Calculated properties

compound & system & functional & remark & C_Q (e²qQ/h) of ¹¹⁵In [MHz] \\
\hline
a-InGaZnO4 (cooling rate 270 K/ps) & In atom (bonded to 6 O; 3.70 Å from the defect) at an O vacancy (charge +2; the missing O was bonded to 3 In and 1 Ga; nearest metals In at 2.2 Å, In at 2.3 Å, Ga at 2.3 Å, In at 2.7 Å and In at 3.4 Å) & HSE06 on r²SCAN geometries & such values missed their lab check, which had only other elements; a learned potential made the glass; the structure isn't a minimum in HSE06; the sign means little, as η is near 1 & -295 \\